Si(OEt)4 adsorbed on amorphous HfO2 with 6.7 F per nm², coverage 0.84 per nm², intact by r²SCAN+rVV10 (remark: one small patch, and a learned potential made the glass; the surface is metastable, as it has a lower form) => shortest O(adsorbate)-Hf(surface) bond length 2.31 Å, largest Δr(Si–O) upon adsorption 0.052 Å, largest Δr(C–O) upon adsorption 0.050 Å